{"formula": "TaMoS4", "sg": "R3m", "case": "neutral H interstitial, 24-atom cell", "xc": "r²SCAN+D3(BJ)-ATM+SOC", "density of electronic states g(E) within roughly 0.4 eV on either side of the Fermi level [states/eV per atom]": 0.233}